Crystal & Symmetry & System & Functional & Calculated minimum direct band gap [eV] \\
\hline
trigonal Al$_{2}$In$_{2}$PAs$_{3}$ & P3m1, no. 156 & (11-20) face, film thickness 10.3 Å & DFT-HSE06 & 1.952 \\
B3PAsSb & Cm & - & HISS+SOC & 1.985 \\
monoclinic GaInSe$_{2}$ & C2/m, no. 12 & two-dimensional crystal, thickness 1 layer & HSE06+D3 & 2.625 \\
CaAlSiH & P3m1 & (11-20) surface, 10.3 Å film & DFT-HSE06 & 1.396 \\